Relaxed structures from a DFT study of interstitial O near the interface of amorphous HfO2 on amorphous InGaZn4O7

They can include metastable forms and reference structures, such as a clean host or a free molecule. Learned potentials proposed many of the starting structures, and made any amorphous part.

A periodic cell (Ga11Hf40In11O158Zn44), relaxed in r2SCAN:
264
Lattice="11 0 0 0 11 0 0 0 26.5684" pbc="T T T"
O 4.335 8.616 0.171
O 10.948 7.073 0.534
O 2.947 6.45 0.662
O 9.722 9.463 0.797
In 1.624 2.459 0.854
O 6.744 8.895 0.898
Zn 0.157 10.773 1.041
Zn 7.348 7.04 1.085
O 6.172 5.478 1.315
Zn 5.287 1.772 1.38
O 1.318 4.423 1.481
Zn 2.803 8.307 1.482
O 5.1 10.906 1.519
O 1.803 9.892 1.605
In 7.96 10.431 1.566
O 0.098 1.56 2.048
Zn 4.439 6.004 1.965
Zn 10.187 7.912 2.157
Zn 3.264 10.925 2.287
O 2.862 1.852 2.444
Zn 5.493 9.06 2.514
O 8.956 4.038 2.631
Zn 7 4.296 2.648
O 5.539 3.098 2.655
O 8.452 7.156 2.737
Ga 9.562 2.354 2.794
O 8.501 0.871 2.891
O 4.187 7.745 2.883
Zn 1.515 5.131 3.228
O 3.515 5.368 3.612
O 0.161 6.494 3.641
O 6.962 9.807 3.585
Zn 1.146 1.749 3.772
In 3.839 3.217 3.82
O 10.197 9.153 3.86
O 4.067 10.474 4.04
In 9.114 5.641 4.107
Zn 9.63 0.037 4.386
Zn 5.835 0.164 4.434
O 1.815 3.497 4.449
Zn 8.177 8.546 4.351
O 10.205 1.974 4.58
O 7.149 4.827 4.579
Ga 3.612 6.997 4.643
O 2.201 8.336 4.605
Ga 0.392 8 4.729
O 1.46 0.303 5.105
O 5.093 2.017 5.075
Ga 2.797 9.991 5.215
Zn 6.456 3.317 5.476
O 8.305 7.138 5.641
O 5.091 7.358 5.691
Zn 1.116 4.659 5.918
O 10.118 4.959 5.869
Zn 9.652 3.057 6.138
Zn 6.563 6.102 6.055
O 8.889 10.461 6.073
O 2.449 6.086 6.24
O 6.03 10.83 6.428
O 0.112 7.953 6.548
Ga 1.205 1.326 6.621
O 7.828 2.434 6.75
Zn 5.41 8.951 6.737
Zn 4.692 1.28 6.803
O 5.396 4.495 6.847
O 3.351 9.456 6.925
Ga 7.705 0.522 6.964
O 0.55 2.998 6.963
In 9.508 6.582 7.313
Zn 10.198 9.602 7.269
O 2.879 1.126 7.445
Zn 3.768 5.303 7.486
Zn 2.033 7.684 7.519
O 0.134 0.293 7.71
O 7.668 5.529 7.967
In 6.624 3.663 8.411
O 6.381 8.342 8.351
O 5.272 2.034 8.514
Ga 2.69 10.465 8.485
Zn 0.684 3.9 8.733
O 10.718 5.583 8.735
O 9.423 8.428 8.704
O 7.728 0.291 8.77
O 3.532 6.903 8.827
O 1.512 9.076 8.85
O 2.649 4.163 8.883
Zn 3.334 2.36 9.201
Ga 0.255 0.939 9.436
Zn 4.654 8.374 9.443
In 6.76 6.475 9.59
O 4.223 10.266 9.612
Zn 5.759 0.57 9.657
O 10.695 2.613 9.813
In 7.731 9.36 9.787
O 2.051 0.781 9.856
O 5.372 4.91 10.014
In 10.955 8.95 10.264
Zn 8.29 1.369 10.434
O 7.39 3.134 10.409
In 3.315 5.527 10.439
O 10.123 10.891 10.386
Ga 10.298 5.926 10.466
O 8.445 6.136 10.873
O 6.062 8.003 10.854
O 4.092 2.11 11.035
O 0.543 7.131 11.07
O 6.926 10.992 11.108
Zn 5.588 3.371 11.346
O 8.95 8.869 11.483
In 3.327 10.993 11.532
Zn 8.424 4.288 11.638
O 10.425 4.566 11.729
Zn 10.777 2.64 11.768
O 1.586 9.81 11.936
O 2.294 4.606 12.061
O 3.71 6.904 12.09
Zn 2.059 7.969 12.167
Zn 9.43 10.628 12.235
O 9.096 1.609 12.294
Zn 2.751 2.681 12.386
Zn 8.296 7.399 12.538
Ga 5.172 7.959 12.558
O 4.712 9.748 12.592
Zn 6.381 10.785 12.946
O 1.024 1.842 12.971
O 5.143 4.022 13.149
Zn 0.576 5.457 13.069
O 6.541 7.035 13.416
O 3.708 0.953 13.453
O 8.178 4.118 13.56
Zn 3.492 5.141 13.587
Zn 1.044 10.876 13.683
O 6.542 1.622 13.779
O 1.382 7.133 13.775
Ga 8.271 2.285 13.853
O 9.533 6.682 13.884
O 10.201 9.983 13.878
Zn 6.475 5.094 13.974
Zn 10.74 8.135 14.322
O 7.153 9.589 14.287
O 2.95 3.224 14.396
O 10.93 4.287 14.637
Zn 4.072 10.27 14.597
Hf 4.803 2.244 14.664
O 4.507 8.221 14.732
O 2.175 9.738 14.885
Hf 1.134 2.706 14.98
O 9.307 1.537 15.178
Hf 9.274 5.275 15.34
O 3.108 5.773 15.404
Hf 2.568 7.731 15.421
Hf 8.733 10.332 15.368
Hf 6.49 7.853 15.528
O 0.974 0.87 15.595
O 7.25 5.906 15.611
O 4.754 0.697 16.01
O 5.106 3.782 16.012
O 8.453 8.359 16.125
O 8.188 3.774 16.224
O 0.63 7.951 16.158
O 7.522 0.468 16.539
O 10.238 10.013 16.625
O 1.822 3.328 16.814
Hf 1.296 10.292 16.866
O 5.352 6.565 17.019
O 5.854 9.1 17.016
Hf 3.379 4.643 17.075
O 9.8 6.037 17.128
Hf 8.719 2.077 17.202
O 2.882 8.785 17.195
Hf 6.582 4.718 17.363
Hf 10.081 8.043 17.463
Hf 5.828 0.064 17.657
O 1.913 0.716 18.087
O 10.228 3.526 18.061
Hf 4.438 7.919 18.2
O 10.124 1.042 18.298
O 7.216 2.845 18.305
O 2.94 6.217 18.283
Hf 0.878 2.322 18.528
O 4.854 4.252 18.474
O 7.659 5.803 18.737
O 0.304 9.402 18.656
O 8.739 8.666 18.932
O 7.467 0.26 19.006
O 4.714 9.875 18.973
O 5.067 1.484 19.201
Hf 9.534 5.107 19.188
O 2.271 3.795 19.252
O 0.264 6.847 19.332
Hf 9.347 10.608 19.56
O 5.621 7.416 19.832
Hf 4.153 3.231 20.07
Hf 1.831 5.683 20.066
Hf 7.174 1.967 20.277
Hf 7.637 7.695 20.301
O 8.606 3.627 20.367
Hf 1.039 8.766 20.379
O 0.567 2.003 20.53
O 2.759 7.596 20.55
O 2.362 10.315 20.525
Hf 4.326 10.968 20.552
O 10.899 4.668 20.762
O 8.942 1.105 20.851
O 8.947 6.4 20.935
O 5.88 3.402 21.065
O 3.587 5.05 21.146
O 10.85 10.353 21.064
O 3.291 1.666 21.163
O 8.316 9.53 21.308
O 6.132 0.524 21.434
Hf 9.928 2.732 21.609
Hf 4.662 7.407 21.661
Hf 1.538 0.706 21.794
O 4.68 9.457 21.907
O 10.897 8.007 22.071
O 6.682 7.991 22.16
O 1.393 5.989 22.273
Hf 10.217 5.88 22.445
O 7.891 2.552 22.683
O 5.701 5.9 22.67
Hf 6.596 10.056 22.718
Hf 6.556 4.081 22.894
Hf 9.821 9.918 22.864
O 10.828 1.165 22.977
O 1.771 3.366 22.957
O 1.674 9.729 22.964
Hf 3.017 4.789 23.116
O 10.26 3.923 23.254
O 3.51 7.242 23.337
O 8.265 5.514 23.419
O 4.61 3.49 23.545
Hf 1.474 7.735 23.465
O 8.237 10.943 23.6
O 2.344 1.042 23.735
O 8.745 8.343 23.839
Hf 7.067 7.08 24.096
O 5.742 0.651 24.24
Hf 0.636 2.546 24.439
O 10.914 6.714 24.446
O 5.986 8.894 24.496
Hf 4.046 1.895 24.732
O 10.806 9.625 24.685
Hf 7.644 1.561 24.765
O 7.057 3.62 24.859
O 2.436 5.684 24.872
Zn 9.085 4.286 24.977
Hf 1.837 10.447 24.951
O 9.651 1.822 25.097
O 5.565 6.165 25.281
O 2.139 8.438 25.271
Hf 3.861 7.181 25.478
O 2.423 2.927 25.564
Hf 9.829 8.082 25.637
O 3.662 0.032 25.698
O 0.004 4.087 25.69
O 8.205 6.893 25.891
O 0.888 0.861 26.062
Hf 5.512 10.149 26.074
O 8.938 2.535 26.19
Zn 5.88 4.429 26.221
O 5.019 2.664 26.306
O 7.202 0.366 26.391
Hf 1.093 5.591 26.429

A periodic cell (Ga11Hf40In11O158Zn44), relaxed in r2SCAN:
264
Lattice="11 0 0 0 11 0 0 0 26.5684" pbc="T T T"
O 4.369 8.645 0.062
O 7.199 0.745 0.182
O 10.937 7.125 0.534
O 2.951 6.482 0.59
In 1.683 2.527 0.814
O 9.734 9.488 0.919
O 6.708 8.972 0.988
Zn 0.121 10.851 1.045
Zn 7.322 7.097 1.138
Zn 5.17 1.81 1.414
O 1.33 4.48 1.425
O 6.169 5.511 1.352
Zn 2.806 8.356 1.362
O 1.79 9.938 1.515
O 5.075 10.93 1.542
In 7.992 10.379 1.766
Zn 4.412 6.058 1.921
O 0.125 1.643 2.042
Zn 10.198 7.921 2.194
Zn 3.233 10.939 2.26
O 2.895 1.897 2.417
Zn 5.438 9.131 2.598
O 5.601 3.061 2.731
O 8.966 4.045 2.664
Zn 7.005 4.32 2.664
O 8.444 7.209 2.774
O 4.132 7.792 2.836
Ga 9.599 2.379 2.885
O 8.58 0.87 2.999
Zn 1.51 5.156 3.187
O 3.517 5.405 3.581
O 0.16 6.514 3.641
O 6.936 9.833 3.672
Zn 1.199 1.782 3.753
In 3.862 3.275 3.829
O 10.208 9.172 3.924
O 4.051 10.502 4.028
In 9.097 5.681 4.124
O 1.828 3.538 4.424
Zn 9.745 0.061 4.475
Zn 5.804 0.234 4.457
Zn 8.203 8.633 4.486
O 10.274 2.001 4.645
O 7.147 4.846 4.598
Ga 3.606 7.029 4.616
O 2.198 8.36 4.616
Ga 0.4 7.999 4.757
O 1.459 0.326 5.096
O 5.062 2.05 5.116
Ga 2.796 10.013 5.222
Zn 6.46 3.328 5.487
O 5.094 7.392 5.648
O 8.294 7.152 5.682
Zn 1.117 4.683 5.906
O 10.119 4.981 5.87
Zn 6.546 6.121 6.06
O 8.875 10.421 6.087
Zn 9.656 3.09 6.182
O 2.456 6.101 6.231
O 6.02 10.849 6.44
Ga 1.194 1.352 6.614
O 0.117 7.947 6.571
O 7.835 2.432 6.749
Zn 5.406 8.963 6.736
Zn 4.681 1.29 6.833
O 5.397 4.52 6.857
O 3.356 9.474 6.927
Ga 7.704 0.518 6.969
O 0.572 3.033 6.97
In 9.507 6.585 7.336
Zn 10.215 9.6 7.304
O 2.862 1.134 7.448
Zn 3.758 5.311 7.489
Zn 2.032 7.691 7.529
O 0.1 0.33 7.694
O 7.677 5.52 7.986
O 6.378 8.342 8.344
In 6.619 3.671 8.422
O 5.268 2.046 8.532
Ga 2.691 10.476 8.489
Zn 0.698 3.907 8.749
O 10.728 5.585 8.738
O 9.422 8.428 8.722
O 7.725 0.292 8.774
O 3.526 6.916 8.83
O 1.486 9.107 8.83
O 2.661 4.173 8.892
Zn 3.327 2.366 9.216
Ga 0.253 0.945 9.432
Zn 4.661 8.38 9.446
In 6.767 6.48 9.596
O 4.222 10.271 9.614
Zn 5.761 0.578 9.672
O 10.697 2.618 9.814
In 7.731 9.364 9.796
O 2.049 0.79 9.86
O 5.382 4.913 10.026
In 10.96 8.961 10.283
Zn 8.3 1.362 10.442
O 7.391 3.125 10.412
In 3.328 5.534 10.447
O 10.122 10.903 10.39
Ga 10.308 5.929 10.468
O 8.456 6.135 10.872
O 6.076 8.014 10.853
O 4.098 2.104 11.042
O 0.558 7.133 11.057
O 6.931 10.995 11.116
Zn 5.594 3.366 11.356
O 8.964 8.878 11.489
In 3.331 10.992 11.539
Zn 8.438 4.279 11.623
O 10.436 4.558 11.718
Zn 10.779 2.63 11.772
O 1.59 9.802 11.921
O 2.305 4.605 12.062
O 3.727 6.914 12.079
Zn 2.071 7.963 12.155
O 9.1 1.602 12.308
Zn 9.438 10.629 12.256
Zn 2.751 2.676 12.383
Zn 8.316 7.4 12.53
Ga 5.183 7.965 12.568
O 4.728 9.755 12.588
O 1.031 1.816 12.961
Zn 6.397 10.788 12.96
Zn 0.584 5.443 13.062
O 5.144 4.018 13.158
O 6.568 7.04 13.402
O 3.713 0.946 13.462
O 8.178 4.102 13.541
Zn 3.482 5.116 13.613
Zn 1.052 10.86 13.683
O 6.543 1.624 13.791
O 9.561 6.655 13.849
O 1.404 7.111 13.755
Ga 8.276 2.271 13.872
Zn 6.481 5.102 13.941
O 10.219 9.963 13.892
Zn 10.752 8.107 14.324
O 7.18 9.595 14.295
O 2.948 3.212 14.379
O 10.935 4.252 14.609
Zn 4.085 10.266 14.595
Hf 4.802 2.244 14.673
O 4.537 8.208 14.704
O 2.19 9.723 14.863
Hf 1.136 2.678 14.972
O 9.326 1.52 15.187
Hf 9.265 5.235 15.286
O 3.107 5.752 15.433
Hf 2.596 7.712 15.388
Hf 8.769 10.299 15.4
Hf 6.529 7.847 15.52
O 0.981 0.846 15.608
O 7.25 5.885 15.585
O 4.765 0.691 16.013
O 5.086 3.767 16.042
O 0.662 7.916 16.133
O 8.487 8.32 16.101
O 8.171 3.739 16.194
O 7.548 0.444 16.558
O 10.268 9.96 16.669
O 1.836 3.297 16.796
Hf 1.323 10.247 16.859
O 5.377 6.57 16.999
O 5.888 9.1 17.017
Hf 3.37 4.64 17.125
O 9.781 5.981 17.059
O 2.922 8.77 17.148
Hf 8.731 2.069 17.211
Hf 6.59 4.715 17.343
Hf 10.147 7.958 17.479
Hf 5.836 0.067 17.659
O 10.237 3.487 18.041
O 1.941 0.663 18.094
Hf 4.47 7.929 18.167
O 10.143 1.003 18.286
O 7.242 2.869 18.319
O 2.955 6.24 18.324
Hf 0.9 2.276 18.488
O 4.883 4.292 18.493
O 0.446 9.268 18.646
O 7.68 5.838 18.716
O 8.775 8.641 18.886
O 7.451 0.278 19.023
O 4.698 9.894 18.965
Hf 9.57 5.097 19.145
O 5.095 1.507 19.213
O 2.297 3.808 19.191
O 0.166 6.669 19.18
Hf 9.308 10.596 19.559
O 5.585 7.381 19.814
Hf 4.171 3.258 20.078
Hf 1.782 5.668 20.058
Hf 7.638 7.621 20.211
Hf 7.183 2 20.306
O 8.621 3.638 20.38
Hf 1.102 8.873 20.444
O 0.6 2.003 20.485
Hf 4.368 0 20.565
O 2.68 7.55 20.647
O 10.914 4.645 20.739
O 2.402 10.373 20.65
O 8.954 1.141 20.824
O 8.945 6.367 20.925
O 10.829 10.384 21.027
O 5.883 3.441 21.106
O 3.335 1.715 21.163
O 3.493 4.955 21.227
O 8.301 9.475 21.216
O 6.148 0.533 21.475
Hf 9.994 2.757 21.545
Hf 4.66 7.349 21.666
O 4.762 9.41 21.817
Hf 1.574 0.827 21.87
O 10.921 7.96 22.02
O 6.722 7.88 22.105
O 1.342 5.893 22.321
Hf 10.158 5.894 22.465
Hf 6.689 9.923 22.587
O 7.825 2.557 22.698
O 5.651 5.879 22.71
O 1.591 3.09 22.849
Hf 9.939 9.895 22.87
O 10.81 1.137 22.992
Hf 6.457 4.075 22.984
O 1.446 9.723 22.998
Hf 2.793 4.547 23.132
O 10.221 3.943 23.208
O 3.535 7.421 23.348
O 8.288 10.957 23.347
Hf 1.493 7.679 23.449
O 8.216 5.503 23.466
O 4.531 3.462 23.586
O 2.51 0.895 23.727
O 8.778 8.346 23.795
Hf 7.075 7.107 24.12
O 5.724 0.763 24.439
O 6.015 8.927 24.425
Hf 0.371 2.523 24.534
O 10.89 6.774 24.457
Hf 7.739 1.5 24.551
Hf 4.026 1.869 24.831
O 2.389 5.732 24.77
O 10.713 9.762 24.801
Zn 9.01 4.2 24.921
O 7.055 3.559 24.982
Hf 1.814 10.447 24.989
O 9.458 2.143 25.2
O 5.582 6.163 25.297
O 2.077 8.437 25.277
O 2.254 3.013 25.419
Hf 3.881 7.191 25.409
O 10.853 4.212 25.713
Hf 9.81 8.162 25.67
O 3.628 0.06 25.825
O 7.722 10.735 25.773
O 8.147 7.054 25.932
O 0.827 0.929 26.036
Hf 5.58 10.186 26.099
Zn 5.841 4.435 26.272
Hf 1.054 5.656 26.369
O 4.732 2.835 26.457

A periodic cell (Ga11Hf40In11O158Zn44), relaxed in r2SCAN:
264
Lattice="11 0 0 0 11 0 0 0 26.5684" pbc="T T T"
O 4.373 8.555 0.129
O 10.949 7.083 0.534
O 2.937 6.426 0.623
In 1.566 2.478 0.845
O 7.571 1.134 0.915
O 6.78 8.997 0.926
O 9.708 9.448 0.888
Zn 7.322 7.082 1.103
Zn 0.092 10.802 1.06
O 6.159 5.496 1.308
Zn 5.644 1.757 1.374
Zn 2.787 8.317 1.408
O 1.833 9.947 1.391
O 1.284 4.439 1.459
O 5.097 10.905 1.499
Zn 4.418 6.014 1.943
In 8.044 10.304 1.932
O 0.02 1.564 2.072
Zn 10.168 7.856 2.193
Zn 3.267 10.983 2.185
O 2.771 1.864 2.455
Zn 5.442 9.088 2.524
O 5.559 3.101 2.675
O 8.925 3.951 2.741
Zn 6.992 4.336 2.659
O 8.447 7.11 2.706
O 4.136 7.763 2.844
Ga 9.515 2.272 2.988
Zn 1.506 5.112 3.217
O 8.586 0.735 3.313
O 3.507 5.375 3.587
O 0.149 6.467 3.647
O 6.872 9.72 3.716
Zn 1.176 1.773 3.758
In 3.842 3.214 3.775
O 10.199 9.12 3.934
O 3.995 10.527 4.002
In 9.069 5.669 4.127
Zn 5.776 0.181 4.445
O 1.842 3.51 4.468
Zn 9.944 0.014 4.609
O 7.112 4.853 4.602
Ga 3.594 6.998 4.62
O 2.183 8.329 4.587
O 10.334 2.005 4.728
Zn 8.215 8.772 4.731
Ga 0.392 7.943 4.758
O 1.354 0.25 5.1
O 5.077 2.025 5.079
Ga 2.759 9.992 5.191
Zn 6.449 3.317 5.472
O 8.282 7.14 5.7
O 5.062 7.365 5.677
Zn 1.107 4.67 5.919
O 10.102 4.98 5.883
Zn 6.529 6.114 6.059
O 8.869 10.322 6.116
Zn 9.646 3.098 6.22
O 2.444 6.094 6.233
O 6.013 10.828 6.436
Ga 1.156 1.365 6.588
O 0.114 7.919 6.575
O 7.827 2.406 6.743
Zn 5.377 8.95 6.735
Zn 4.669 1.289 6.8
O 5.387 4.503 6.862
O 3.33 9.459 6.903
Ga 7.706 0.49 6.95
O 0.571 3.047 7.006
In 9.498 6.566 7.346
O 2.837 1.12 7.394
Zn 10.274 9.572 7.366
Zn 3.749 5.307 7.482
Zn 2.022 7.686 7.525
O 0.035 0.369 7.676
O 7.673 5.501 8.001
O 6.372 8.335 8.341
In 6.602 3.659 8.418
O 5.244 2.03 8.514
Ga 2.677 10.48 8.457
O 9.424 8.405 8.748
O 7.719 0.282 8.761
Zn 0.697 3.918 8.772
O 10.728 5.594 8.757
O 3.5 6.928 8.834
O 1.425 9.143 8.785
O 2.66 4.176 8.896
Zn 3.318 2.365 9.198
Ga 0.236 0.96 9.417
Zn 4.656 8.379 9.44
Zn 5.758 0.555 9.632
In 6.761 6.473 9.599
O 4.201 10.268 9.592
O 2.039 0.799 9.826
O 10.68 2.628 9.822
In 7.731 9.355 9.791
O 5.367 4.916 10.025
In 10.962 8.972 10.31
Zn 8.284 1.366 10.43
O 7.378 3.128 10.411
In 3.317 5.54 10.445
O 10.117 10.91 10.385
Ga 10.297 5.944 10.481
O 6.066 8.013 10.849
O 8.445 6.145 10.887
O 4.078 2.113 11.036
O 0.555 7.142 11.077
O 6.916 10.996 11.099
Zn 5.581 3.368 11.354
In 3.327 0.007 11.521
O 8.952 8.887 11.498
Zn 8.425 4.286 11.627
O 10.424 4.573 11.731
Zn 10.765 2.643 11.773
O 1.589 9.809 11.91
O 2.291 4.62 12.062
O 3.721 6.911 12.091
Zn 2.075 7.973 12.173
Zn 9.418 10.647 12.244
O 9.083 1.616 12.299
Zn 2.74 2.692 12.375
Zn 8.306 7.41 12.545
Ga 5.178 7.971 12.561
O 4.712 9.757 12.575
Zn 6.378 10.798 12.942
O 1.022 1.831 12.956
Zn 0.578 5.463 13.067
O 5.142 4.029 13.153
O 6.55 7.045 13.41
O 3.705 0.95 13.454
O 8.177 4.121 13.551
Zn 3.486 5.139 13.6
Zn 1.048 10.877 13.677
O 6.535 1.633 13.777
O 1.393 7.133 13.773
Ga 8.265 2.291 13.865
O 9.55 6.681 13.875
O 10.212 9.986 13.873
Zn 6.478 5.104 13.961
Zn 10.748 8.136 14.325
O 7.164 9.601 14.274
O 2.945 3.225 14.369
O 10.931 4.281 14.621
Zn 4.076 10.276 14.591
Hf 4.796 2.252 14.665
O 4.518 8.228 14.716
O 2.18 9.737 14.868
Hf 1.13 2.7 14.961
O 9.316 1.54 15.177
Hf 9.273 5.265 15.32
O 3.106 5.77 15.421
Hf 2.583 7.728 15.412
Hf 8.744 10.336 15.365
Hf 6.508 7.858 15.519
O 0.976 0.87 15.595
O 7.257 5.905 15.597
O 4.757 0.704 16.009
O 5.09 3.78 16.025
O 8.465 8.357 16.106
O 8.184 3.765 16.211
O 0.648 7.955 16.152
O 7.527 0.474 16.529
O 10.246 10.005 16.619
O 1.836 3.316 16.783
Hf 1.308 10.281 16.851
O 5.372 6.582 17
O 5.873 9.115 17.005
Hf 3.379 4.646 17.103
O 9.808 6.032 17.098
Hf 8.723 2.078 17.213
O 2.903 8.788 17.178
Hf 6.593 4.727 17.357
Hf 10.098 8.036 17.459
Hf 5.836 0.083 17.652
O 10.243 3.521 18.038
O 1.952 0.694 18.073
Hf 4.468 7.937 18.176
O 10.151 1.035 18.278
O 7.232 2.877 18.317
O 2.96 6.241 18.303
Hf 0.905 2.301 18.476
O 4.876 4.285 18.485
O 0.339 9.388 18.636
O 7.676 5.826 18.717
O 8.743 8.675 18.906
O 7.488 0.308 18.993
O 4.721 9.89 18.964
O 5.072 1.499 19.19
O 2.303 3.807 19.181
Hf 9.562 5.124 19.151
O 0.248 6.829 19.281
Hf 9.346 10.616 19.559
O 5.614 7.426 19.826
Hf 4.164 3.232 20.059
Hf 1.822 5.675 20.055
Hf 7.202 2.007 20.299
Hf 7.644 7.697 20.28
O 8.649 3.646 20.355
Hf 1.056 8.787 20.372
O 0.638 1.989 20.48
Hf 4.343 10.986 20.549
O 2.727 7.565 20.615
O 2.384 10.314 20.586
O 10.942 4.668 20.702
O 8.979 1.144 20.831
O 8.954 6.401 20.919
O 10.86 10.349 21.04
O 5.877 3.441 21.071
O 3.324 1.678 21.182
O 3.519 4.964 21.188
O 8.338 9.521 21.273
O 6.157 0.521 21.411
Hf 10.044 2.762 21.515
Hf 4.656 7.406 21.661
Hf 1.566 0.732 21.846
O 4.689 9.458 21.892
O 10.931 7.975 22.037
O 6.691 7.99 22.149
O 1.368 5.922 22.301
Hf 10.18 5.901 22.458
O 7.791 2.551 22.609
O 5.697 5.907 22.622
Hf 6.582 10.036 22.699
Hf 9.895 9.855 22.847
O 10.806 1.144 22.933
O 1.649 3.178 22.891
Hf 6.465 4.107 22.933
O 1.543 9.718 23.019
Hf 2.861 4.615 23.111
O 10.249 3.946 23.168
O 8.234 5.49 23.424
O 3.54 7.312 23.354
Hf 1.507 7.691 23.453
O 8.275 10.873 23.542
O 4.569 3.465 23.582
O 2.358 0.955 23.782
O 8.823 8.261 23.777
Hf 7.092 7.089 24.09
O 5.721 0.589 24.2
Hf 7.75 1.588 24.46
Hf 0.476 2.459 24.493
O 10.923 6.721 24.453
O 6.05 8.893 24.503
Hf 4.042 1.847 24.8
O 2.413 5.662 24.815
O 10.734 9.686 24.771
O 7.109 3.587 24.919
Zn 9.089 4.185 24.88
Hf 1.797 10.413 25.024
O 9.492 2.115 25.074
O 5.577 6.105 25.235
O 2.115 8.395 25.28
Hf 3.872 7.117 25.442
O 2.342 2.92 25.518
O 10.921 4.122 25.699
Hf 9.83 8.093 25.66
O 3.649 0.001 25.75
O 8.157 6.998 25.903
O 0.782 0.892 26.045
Hf 5.501 10.116 26.094
O 7.127 0.556 26.212
Zn 5.864 4.389 26.244
O 4.949 2.66 26.368
Hf 1.068 5.601 26.395
